| Compound | Space group | System | Functional | Remark | Result |
|---|---|---|---|---|---|
| α-quartz SiO2 | P3221 | Sn on Si's site next to interstitial H, charge 0, spin 1/2, about C1 symmetry | DD-PBE0 on HSE06 geometries | - | sum of H atomic spin populations 0.00 electrons; sum of O atomic spin populations 0.48 electrons; sum of Si atomic spin populations 0.01 electrons; sum of Sn atomic spin populations 0.51 electrons |
| clean (111) facet of Cu | - | reaction Ru(EtCp)2 → C14H17Ru* + H* (by C-H scission; Ru(EtCp)2 = bis(ethylcyclopentadienyl)ruthenium) at a full inhibitor layer of 3-hexyne (bound by hexyne → C6H9* + ½ H2; 2.7 per nm²), less one molecule per cell,, surface cell area 1.48 nm², p = 10 Pa | transition-state theory on optB88-vdW//r²SCAN+rVV10 | not checked against measurements; assumes that the H is carried off; the inhibitors move aside, over an unknown barrier; with estimated vibrations | log10 of net reaction events per site per second at 150 °C, disregarding competing reactions -7.0; log10 of net reaction events per site per second at 250 °C, disregarding competing reactions -5.8; log10 of net reaction events per site per second at 350 °C, disregarding competing reactions -4.9 |
| adsorbate-free cubic-phase TaN(100) with structural distortion | - | C atom (in C3H9Si; bonded to 3 H and Si; C-Si 1.92 Å) of reacted SiMe3Cl (split into C3H9Si (on Ta) and Cl (on Ta)), surface coverage 0.65 nm⁻² | PBEsol ΔSCF on r²SCAN+rVV10 geometries | its lab check passed, but had no case like this; the thin slab distorts; the surface is metastable, as it has a lower form; the slab is probably too thin, so it may be 0.4 eV off; other products may be lower | Fermi-referenced C 1s XPS binding energy calibrated to a single measured peak 284.27 eV |
| CsGa7 | R-3m | structure optimized with r2SCAN | LAK | - | a-axis ρ₀λ figure of merit in the constant-mean-free-path approximation 39.5 ×10⁻¹⁶ Ω m²; product of bulk resistivity and electron mean free path for current along c, with constant mean free path 246 ×10⁻¹⁶ Ω m²; ρλ (constant λ, from direction-averaged σ) 54.8 ×10⁻¹⁶ Ω m² |